First-principles data

Compound & Symmetry & System & Theory & Remark & Defect formation energy [eV] \\
\hline
Cd5Zn3Se8 & Cm & neutral Zn vacancy (site 2 of 3), 32-atom cell, from the pure elements & PET-MAD-S 1.6 (machine-learned potential) & - & 3.43 \\
Sr2MgS3 & P-3m1 & neutral Cu interstitial, 24-atom cell, from the pure elements & PBEsol & - & 2.70 \\
La$_2$Pd$_6$Zn & P$\bar{3}$m1 & $\mathrm{B_{i}}$[0], pure-element reservoirs, 27-atom supercell & SOGGA11 & doubtful: it includes the strain energy of another functional's geometry & 0.90 \\
Zr$_6$AuSn$_2$ & P31m & $\mathrm{Au_{Zr}}$[0] (13-fold site), pure-element reservoirs, 27-atom supercell & HSE06 & doubtful: it includes the strain energy of another functional's geometry & 1.44 \\
AgAl & P2$_1$/m & $\mathrm{Al_{Ag}}$[0] (site 1 of 2), supercell size: 32 atoms, chemical potential limit: Ag-rich & r2SCAN+rVV10 & doubtful: it includes the strain energy of another functional's geometry & 0.40 \\
Ir2Ni & Pnma & neutral Ni vacancy, 24-atom cell, Ir-rich & r2SCAN+SOC & doubtful: it includes the strain energy of another functional's geometry & 1.75 \\
Sc$_4$Ru$_3$Ga & R$\bar{3}$m & $\mathrm{V_{Ru}}$[0] (8-fold site), pure-element reservoirs, 32-atom supercell & PBEsol & - & 1.49 \\
Fe$_4$Pt$_3$Ni$_5$ & Pm & $\mathrm{V_{Fe}}$[0] (next to 2 Fe, 6 Ni and 4 Pt), pure-element reservoirs, 24-atom supercell & r2SCAN & doubtful: it includes the strain energy of another functional's geometry & 1.44 \\
SnGeO$_2$ & P4/nmm & $\mathrm{Ge_{i}}$[0], pure-element reservoirs, 32-atom supercell & LDA & doubtful: it includes the strain energy of another functional's geometry & 3.20 \\
Hf3C2Sb & P63/mmc & neutral C interstitial, 36-atom cell, from the pure elements & r2SCAN & - & 1.95 \\
Na$_2$BiInSe$_4$ & P2/m & $\mathrm{Na_{In}}$[0], pure-element reservoirs, 32-atom supercell & r2SCAN & - & 1.05 \\
In2GaBP4 & Pm & neutral P vacancy (site 1 of 4), 32-atom cell, from the pure elements & HSE06 & doubtful: it includes the strain energy of another functional's geometry & 0.88 \\
YScTl$_2$Te$_4$ & P2/m & $\mathrm{Tl_{Y}}$[0], pure-element reservoirs, 32-atom supercell & PET-OMat-S (machine-learned potential) & - & 3.75 \\
RuCo$_2$Cu & I$\bar{4}$m2 & $\mathrm{V_{Cu}}$[0], pure-element reservoirs, 36-atom supercell & PET-OMat-S (machine-learned potential) & - & 1.52 \\
BaRh$_2$F$_{12}$ & P$\bar{1}$ & $\mathrm{V_{F}}$[0] (site 1 of 6), pure-element reservoirs, 30-atom supercell & r2SCAN+D3(BJ) & - & 2.44 \\
La$_3$Ir$_4$P$_4$ & Immm & $\mathrm{N_{i}}$[0], pure-element reservoirs, 33-atom supercell & r2SCAN+SOC & doubtful: it includes the strain energy of another functional's geometry & 0.42 \\
Sb$_2$S$_3$ & - & $\mathrm{V_{Sb}}$[0] (site 2 of 2) in a sheet, supercell size: 30 atoms, chemical potential limit: S-rich & PET-OMat-S (machine-learned potential) & - & 1.51 \\
HfIrRh2 & P4/mmm & neutral Hf vacancy, 32-atom cell, from the pure elements & PBEsol & - & 6.16 \\
Na$_4$MgSi$_2$Se$_6$ & C2 & $\mathrm{Cu_{i}}$[0], pure-element reservoirs, 26-atom supercell & LDA & doubtful: it includes the strain energy of another functional's geometry & 1.94 \\
SiC & Amm2 & neutral C vacancy (next to 4 Si), 48-atom cell, C-rich & PET-OMat-S (machine-learned potential) & - & 1.93 \\
ThIr$_2$Ge$_2$ & P4/nmm & $\mathrm{V_{Ir}}$[0] (5-fold site), pure-element reservoirs, 40-atom supercell & MACE-MPA-0 (machine-learned potential) & - & 1.55 \\
Ca2Pt3AlGe4 & P-4m2 & neutral Pt-on-Ge antisite (site 3 of 3), 30-atom cell, from the pure elements & r2SCAN+SOC & doubtful: it includes the strain energy of another functional's geometry & 0.17 \\
LaYAsSb & R3m & neutral Sb-on-As antisite, 28-atom cell, from the pure elements & PET-OMat-S (machine-learned potential) & - & 0.73 \\
Fe3Co2Ga3 & R3m & neutral Co-on-Fe antisite (next to 6 Co, 1 Fe and 7 Ga), 48-atom cell, from the pure elements & r2SCAN & doubtful & -0.55 \\